DFT results

We ran r²SCAN on K4LaNb5O15 [C2/m] and found that its shortest Nb–O distance is 1.97 Å, its shortest La–O distance is 2.73 Å and its shortest K–O distance is 2.80 Å.
When AlGa3Ni3Pd [R3] is calculated with r²SCAN, the imaginary dielectric function ε2 (interband only) at 0.5 eV is 37, the imaginary dielectric function ε2 (interband only) at 0.75 eV is 53, the imaginary dielectric function ε2 (interband only) at 1 eV is 34, the imaginary dielectric function ε2 (interband only) at 1.25 eV is 30, the imaginary dielectric function ε2 (interband only) at 1.5 eV is 27 and the imaginary dielectric function ε2 (interband only) at 2 eV is 21.